First-principles data

| compound | space group | case | functional | remark | result |
|---|---|---|---|---|---|
| alpha-Al₂O₃ | - | hydrogen in an interstitial position neighboring gallium at the aluminum position (Hᵢ–Ga_Al), net magnetization 0 μB (q = -1), 1 μB (q = -2) | HSE06 + one-dimensional multiphonon theory | from an extrapolated curve; such values missed their lab check badly, and real capture can be far faster | direct NMP electron capture cross section, 300 K, charge state -1 1.9e-20 cm²; direct NMP electron capture cross section, 150 K, charge state -1 7.7e-23 cm²; direct NMP electron capture cross section, 450 K, charge state -1 4.4e-19 cm²; electron capture coefficient C_n at 300 K by direct multiphonon capture, initial charge state -1 3.7e-13 cm³/s; local Arrhenius activation energy of the electron-capture cross-section σ_n at about 300 K, trap charge -1 before capture 0.21 eV |
| rutile SnO₂ | - | iron at the tin position (FeSn), net magnetization 4 μB (q = 0), 5 μB (q = -1) | HISS + one-dimensional multiphonon theory with HSE06 coupling | other routes probably dominate; such values missed their lab check badly, and real capture can be far faster | direct NMP electron capture cross section, 300 K, charge state 0 2.8e-24 cm² |
| alpha-quartz SiO₂ | P3₂21, #154 | hydrogen in an interstitial position neighboring phosphorus at the silicon position (Hᵢ–P_Si), net magnetization 0 μB (q = +2), 1 μB (q = +1) | DD-r2SCAN + one-dimensional multiphonon theory with HSE06 coupling | it has rearranged away from the named sites; one charge is never the lowest (negative U); the pair isn't bound at some charges; the carrier changes its orbital on the way; one vibration describes it poorly; from an extrapolated curve; other routes probably dominate; near or past the s-wave limit, so it only shows fast capture; such values missed their lab check badly, and real capture can be far faster | direct NMP electron capture cross section, 300 K, charge state +2 4.3e-12 cm² |
| c-In₂O₃ | - | gold at the indium position (AuIn), In site, CN = 6 (O), d_avg = 2.18 Å, M = 0 μB (q = +2), 1 μB (q = +1) | DD-r2SCAN + one-dimensional multiphonon theory with HSE06 coupling | one charge is never the lowest (negative U); the carrier changes its orbital on the way; the host also self-traps holes; other routes probably dominate; the repulsion is overstated; such values missed their lab check badly, and real capture can be far faster | direct MPE hole capture cross section at 300 K (initial charge +1) 5.8e-22 cm² |
| β-Si₃N₄ | - | hydrogen in an interstitial position neighboring a missing nitrogen atom (Hᵢ–v_N), 3-fold Si-coordinated N site, mean distance 1.73 Å, total magnetic moment 1 μB for q = +1 and 0 μB for q = 0, metastable configuration for q = 0 | HISS + one-dimensional multiphonon theory with HSE06 coupling | one charge is never the lowest (negative U); a lower electronic state was found; such values missed their lab check badly, and real capture can be far faster | direct MPE hole capture cross section at 300 K (initial charge 0) 1.5e-18 cm² |
| monoclinic HfO₂ | - | indium at the hafnium position neighboring fluorine at the oxygen position (InHf–FO), O site, CN = 3 (Hf), d_avg = 2.08 Å, M = 1 μB (q = -1), 0 μB (q = -2) | HISS + one-dimensional multiphonon theory with HSE06 coupling | one charge is never the lowest (negative U); it has rearranged away from the named sites; one vibration describes it poorly; from an extrapolated curve; such values missed their lab check badly, and real capture can be far faster | direct NMP electron capture cross section, 300 K, charge state -1 1.4e-20 cm² |
| HfZrO₄ | Pc, #7 | nitrogen in an interstitial position (Nᵢ), net magnetization 0 μB (q = -1), 1 μB (q = -2) | HSE06 + one-dimensional multiphonon theory | one charge is never the lowest (negative U); the carrier changes its orbital on the way; the host also self-traps holes; other routes probably dominate; such values missed their lab check badly, and real capture can be far faster | direct MPE hole capture cross section at 300 K (initial charge -2) 1e-20 cm²; direct MPE hole capture cross section at 150 K (initial charge -2) 5.7e-21 cm²; direct MPE hole capture cross section at 450 K (initial charge -2) 2.4e-20 cm²; direct multiphonon hole capture coefficient at 300 K for the defect in charge state -2 7.5e-14 cm³/s; apparent activation energy E_σ for hole capture at charge -2, from the cross-section near 300 K 0.05 eV |
| c-Si | - | carbon in an interstitial position neighboring aluminum at a substitutional site (Cᵢ–Al_Si), spin magnetic moments of 1 and 0 μB in charge states 0 and -1, respectively, metastable in charge state 0 | DD-r2SCAN + one-dimensional multiphonon theory with HSE06 coupling | other routes probably dominate; such values missed their lab check badly, and real capture can be far faster | direct NMP electron capture cross section, 300 K, charge state 0 1.3e-18 cm² |
| diamond (C) | - | beryllium-vacancy complex (VC–BeC), net magnetization 2 μB (q = -2), 1 μB (q = -3) | r2SCAN + one-dimensional multiphonon theory with HSE06 coupling | an unsure charge correction; the carrier changes its orbital on the way; the repulsion is overstated; such values missed their lab check badly, and real capture can be far faster | direct NMP electron capture cross section, 300 K, charge state -2 1.7e-22 cm² |
| 4H-SiC | - | missing carbon atom neighboring sulfur at the carbon position (VC–SC), hexagonal–hexagonal C site pair, spin magnetic moment per defect of 1 μB at charge +1 and 0 μB at charge 0 | HSE06 + one-dimensional multiphonon theory | other routes probably dominate; such values missed their lab check badly, and real capture can be far faster | direct NMP electron capture cross section, 300 K, charge state +1 1.8e-17 cm²; direct NMP electron capture cross section, 150 K, charge state +1 1.4e-17 cm²; direct NMP electron capture cross section, 450 K, charge state +1 3.5e-17 cm²; electron capture coefficient C_n at 300 K by direct multiphonon capture, initial charge state +1 3.6e-10 cm³/s; local Arrhenius activation energy of the electron-capture cross-section σ_n at about 300 K, trap charge +1 before capture 0.03 eV; direct MPE hole capture cross section at 300 K (initial charge 0) 3.6e-20 cm² |
| bixbyite Y₂O₃ | - | silicon at the yttrium position (SiY), 6-fold O-coordinated Y site, mean distance 2.28 Å, total magnetic moment 0 μB for q = -1 and 1 μB for q = -2, metastable configuration for q = -2 | DD-r2SCAN + one-dimensional multiphonon theory with HSE06 coupling | it has rearranged away from the named sites; such values missed their lab check badly, and real capture can be far faster | direct NMP electron capture cross section, 300 K, charge state -1 3.4e-17 cm² |
| rutile (TiO₂) | - | cobalt at the titanium position (CoTi), spin magnetic moments of 1 and 2 μB in charge states 0 and -1, respectively, metastable in charge state -1 | r2SCAN + one-dimensional multiphonon theory with HSE06 coupling | the same atoms are lower as another defect; a lower electronic state was found; depends on the cell's size; the host also self-traps holes; other routes probably dominate; depends on where the coupling is taken; such values missed their lab check badly, and real capture can be far faster | direct MPE hole capture cross section at 300 K (initial charge -1) 5.3e-19 cm² |
| Si2N2O | Cmc21 | Sb on Si's site, net spin 0 μB at charge +1 and 1 μB at charge 0 | HSE06 + one-dimensional multiphonon theory | such values missed their lab check badly, and real capture can be far faster | direct MPE hole capture cross section at 300 K (initial charge 0) 2.6e-19 cm²; direct MPE hole capture cross section at 150 K (initial charge 0) 1.1e-19 cm²; direct MPE hole capture cross section at 450 K (initial charge 0) 7e-19 cm²; direct multiphonon hole capture coefficient at 300 K for the defect in charge state 0 2e-12 cm³/s; apparent activation energy E_σ for hole capture at charge 0, from the cross-section near 300 K 0.05 eV |
| beta-Ga₂O₃ | C2/m, #12 | missing oxygen atom neighboring nitrogen at the oxygen position (VO–NO), first O site 4-coordinate by Ga, mean 2.01 Å, second O site 3-coordinate by Ga, mean 1.87 Å, spin-only moments 1 μB (charge 0) and 0 μB (charge -1), charge 0 in a higher-lying local minimum | HISS + one-dimensional multiphonon theory with HSE06 coupling | one charge is never the lowest (negative U); such values missed their lab check badly, and real capture can be far faster | direct NMP electron capture cross section, 300 K, charge state 0 5.8e-15 cm² |
| wurtzite AlN | P6₃mc, #186 | tungsten at the aluminum position (WAl), net magnetization 3 μB (q = 0), 4 μB (q = -1) | HSE06 + one-dimensional multiphonon theory | the spin is unsure; depends on where the coupling is taken; such values missed their lab check badly, and real capture can be far faster | direct NMP electron capture cross section, 300 K, charge state 0 5e-15 cm²; direct NMP electron capture cross section, 150 K, charge state 0 5.8e-15 cm²; direct NMP electron capture cross section, 450 K, charge state 0 4.9e-15 cm²; electron capture coefficient C_n at 300 K by direct multiphonon capture, initial charge state 0 1.1e-07 cm³/s; local Arrhenius activation energy of the electron-capture cross-section σ_n at about 300 K, trap charge 0 before capture 0.00 eV |
| wurtzite ZnO | P63mc | N on O's site next to interstitial H, net spin 1 μB at charge +3 and 0 μB at charge +2 | DD-r2SCAN + one-dimensional multiphonon theory with HSE06 coupling | one charge is never the lowest (negative U); the pair isn't bound at some charges; the repulsion is overstated; such values missed their lab check badly, and real capture can be far faster | direct MPE hole capture cross section at 300 K (initial charge +2) 1.1e-20 cm² |
| zinc-blende CdTe | - | fluorine at the tellurium position (FTe), net magnetization 1 μB (q = 0), 0 μB (q = -1) | HISS + one-dimensional multiphonon theory with HSE06 coupling | one charge is never the lowest (negative U); it has rearranged away from the named sites; one vibration describes it poorly; from an extrapolated curve; other routes probably dominate; such values missed their lab check badly, and real capture can be far faster | direct MPE hole capture cross section at 300 K (initial charge -1) 5.1e-18 cm² |
| BN | F-43m | interstitial H, net spin 1 μB at charge 0 and 0 μB at charge -1, in a metastable form at charge -1 | HSE06 + one-dimensional multiphonon theory | such values missed their lab check badly, and real capture can be far faster | direct NMP electron capture cross section, 300 K, charge state 0 6.6e-14 cm²; direct NMP electron capture cross section, 150 K, charge state 0 9.4e-14 cm²; direct NMP electron capture cross section, 450 K, charge state 0 5.3e-14 cm²; electron capture coefficient C_n at 300 K by direct multiphonon capture, initial charge state 0 1.2e-06 cm³/s; local Arrhenius activation energy of the electron-capture cross-section σ_n at about 300 K, trap charge 0 before capture -0.01 eV |
| wurtzite GaN | P63mc | Fe on Ga's site next to a vacancy of N, net spin 4 μB at charge 0 and 3 μB at charge -1 | DD-r2SCAN + one-dimensional multiphonon theory with HSE06 coupling | a real capture probably passes through an excited state; other routes probably dominate; such values missed their lab check badly, and real capture can be far faster | direct NMP electron capture cross section, 300 K, charge state 0 1.5e-18 cm² |
| InGaZnO₄ | P2/m, #10 | missing zinc atom neighboring aluminum at the gallium position (VZn–AlGa), cation-ordered cell, M = 1 μB at charge -1, M = 0 μB at charge -2 | HSE06 + one-dimensional multiphonon theory | one charge is never the lowest (negative U); the carrier changes its orbital on the way; such values missed their lab check badly, and real capture can be far faster | direct NMP electron capture cross section, 300 K, charge state -1 5.2e-19 cm²; direct NMP electron capture cross section, 150 K, charge state -1 1e-19 cm²; direct NMP electron capture cross section, 450 K, charge state -1 1.1e-18 cm²; electron capture coefficient C_n at 300 K by direct multiphonon capture, initial charge state -1 1.2e-11 cm³/s; local Arrhenius activation energy of the electron-capture cross-section σ_n at about 300 K, trap charge -1 before capture 0.05 eV |
| monoclinic ZrO₂ | P2₁/c, #14 | titanium at the zirconium position (TiZr), net magnetization 1 μB (q = -1), 2 μB (q = -2) | HSE06 + one-dimensional multiphonon theory | such values missed their lab check badly, and real capture can be far faster | direct NMP electron capture cross section, 300 K, charge state -1 5.7e-18 cm²; direct NMP electron capture cross section, 150 K, charge state -1 5.5e-19 cm²; direct NMP electron capture cross section, 450 K, charge state -1 2.3e-17 cm²; electron capture coefficient C_n at 300 K by direct multiphonon capture, initial charge state -1 3.8e-11 cm³/s; local Arrhenius activation energy of the electron-capture cross-section σ_n at about 300 K, trap charge -1 before capture 0.09 eV |
| rutile GeO2 | P42/mnm | vacancy of O, net spin 1 μB at charge +1 and 0 μB at charge 0 | HSE06 + one-dimensional multiphonon theory | one charge is never the lowest (negative U); other routes probably dominate; depends on where the coupling is taken; such values missed their lab check badly, and real capture can be far faster | direct MPE hole capture cross section at 300 K (initial charge 0) 1.9e-21 cm²; direct MPE hole capture cross section at 150 K (initial charge 0) 9.2e-22 cm²; direct MPE hole capture cross section at 450 K (initial charge 0) 4.3e-21 cm²; direct multiphonon hole capture coefficient at 300 K for the defect in charge state 0 2e-14 cm³/s; apparent activation energy E_σ for hole capture at charge 0, from the cross-section near 300 K 0.05 eV |